Simulation summary

A surface Zn atom (bonded to 3 O, and to S of the adsorbate; 1.5 Å below the adsorbate-free surface's top heavy atom; one of 2 alike) beside reacted EtSH (split into C2H5S (on Zn) and H (on O)) on clean amorphous InGaZnO4 surface (adsorbed at a surface density of 0.86 × 10¹⁴ per cm²) was studied in r2SCAN on r2SCAN+rVV10 geometries (remark: one small patch, and a learned potential made the glass; other products may be lower), where its Bader charge of Zn (ground state) equals 1.20 e, its Bader charge of Zn (with the core hole, counting its charge) equals 1.75 e and its range of the initial-state Zn 2p3/2 shifts over the like atoms (highest less lowest) equals 0.07 eV. Within DFT-r2SCAN, the fluorine–copper complex (FO–CuZn) in B4 ZnO (charge 0, atom: Zn with 3 O at 1.93 to 1.94 Å and 1 F at 2.08 Å, 2.1 Å from the defect) is found to have a Bader charge of Zn (ground state) of 1.29 e and a change in the Bader charge of Zn (from the perfect crystal) of 0.02 e.